We ran DFT-r2SCAN on NbNi2 in I4/mmm and found that its calculated band gap E_g is 0.00 eV.
When Li2MgCl2Br2 in Cmmm is calculated with DFT-HSE06, the electron effective mass is 0.34 mₑ.
When AlBiO3 in C2/m (+2% biaxial strain in the (001) plane) is calculated with AM05, the electron effective mass is 0.80 mₑ.
When ZrPd5Ga in P4/mmm is calculated with DFT-r2SCAN, the volume per atom is 16.1 A^3/atom.
We ran DFT-r2SCAN on H-type lanthanum disilicate (+1.6% uniaxial strain along [010], other dimensions held) and found that its calculated lowest direct band-gap energy E_dir is 5.325 eV.
We ran DFT-r2SCAN on W2CrMn3 in R-3m (remark: doubtful) and found that its magnetization M is 0.83 Bohr magnetons per atom.
We ran DFT (LDA) on MnIr2Sn in Fm-3m (on the lattice of MnIr2Ga) and found that its D(E) averaged from about 0.2 eV below to about 0.2 eV above E_F is 0.822 states/eV per atom, its avg. Fermi velocity v_F is 2.568 10⁵ m/s, its spin polarisation in the vicinity of the Fermi level is -38.19 % and its maximum atom-resolved spin moment is 3.423 Bohr magnetons.
We ran HSE06+D3(BJ) on VSnS3Se in P3m1 and found that its volume per atom is 19.5 A^3/atom.
We ran DFT-r2SCAN on calcium nitride in P-3m1 and found that its a-axis lattice constant is 3.881 Å, its c-axis lattice parameter is 6.565 Å, its D_calc is 2.875 g/cc and its avg. NN distance r_NN is 2.417 Å. Measurements on Ca3N2 (cubic, Ia-3) find a density of 2.63 g/cm³ (X-ray).
When Sr2UMgO6 in Fm-3m is calculated with DFT-r2SCAN, the C44 is 59.94 GPa, the Poisson's ratio (Voigt–Reuss–Hill average) is 0.286, the polycrystalline longitudinal sound velocity is 5.659 km/s, the polycrystalline transverse sound velocity is 3.096 km/s and the Debye temperature from elastic constants is 427.5 K.
We ran DFT-r2SCAN on Ti2NiSi2 in P4/mbm and found that its D_calc is 5.093 g/cc, its avg. NN distance r_NN is 2.398 Å, its a-axis lattice constant is 5.964 Å, its c-axis lattice parameter is 3.861 Å and its average of the 4 shortest interatomic distances from the Ni site is 2.309 Å.
We ran GFN1-xTB (tight binding) on Ti6O in P-31c (-1% biaxial strain in the (0001) plane) and found that its strain-induced change in total energy is 2.026 meV per atom and its mean in-plane normal stress in the tension-positive convention is -2.749 GPa.